DFT results

## Hg$_2$ZnSeTe$_2$ (I-4m2)
SevenNet-0+D3(BJ) (machine-learned potential) results
mean atomic volume: 31 Å3/atom

## cubic SrHfO$_3$ (Pm-3m)
GGA-PBE results
mean atomic volume: 14 Å3/atom

## HgPBr (Cm)
PBE+D3(BJ) results
mean atomic volume: 28 Å3/atom

## AgGaNBr (R3m)
r²SCAN results
mean atomic volume: 17 Å3/atom